Computed values

Calculations on the Ti4TaC4 (001) surface (I4/m) with r2SCAN (remark: on (001), with the saddle 0.16 eV below the gas) yield a ΔE‡_diss from NH3(g) (r²SCAN) of 0.00 eV.